crystal & symmetry & system & method & remark & result \\
\hline
monoclinic Ge$_5$Si$_3$C$_6$ & Cm, No. 8 & phosphorus dopant on a germanium site (P$_\text{Ge}$) (site 5 of 5), 1 in every 20 substituted & PET-OMat-S (machine-learned potential) & - & substitutional energy -0.02 eV \\
triclinic InSnSe$_3$ & P$\bar{1}$, No. 2 & neutral tin interstitial (Sn$_\text{i}$), relative to the pure elements, supercell of 30 atoms & DFT-LDA & doubtful: it includes the strain energy of another functional's geometry & formation energy -0.83 eV \\
monoclinic strontium pyrovanadate (Sr$_2$V$_2$O$_7$) & C2/m, No. 12 & (110) surface plane, 11.8 Å thick & HSE06 hybrid DFT & - & ionisation energy 7.13 eV \\
monoclinic WMo2ReSe8 & Pm & freestanding sheet, 1L & r²SCAN+D3(BJ)-ATM & - & vacuum work function 3.89 eV \\